H-passivated Si(110) with a single H bonded to every outermost Si atom, reaction Si-H* + PH2(tBu) → Si-PH(tBu)* + H2 (PH2(tBu) = (tert-butyl)phosphine), 1.25 nm² cell by r2SCAN+rVV10 → length of the new P-Si bond in the product 2.28 Å
clean Si(001)-2×1, with one Ga atom just under the site, reaction PH3(g) → PH2* + H* (dissociative adsorption) at the two atoms of one dimer (bare Si and bare Si), 2.36 nm² cell by r2SCAN+rVV10 → length of the new P-Si bond in the product 2.27 Å, length of the new H-Si bond in the product 1.49 Å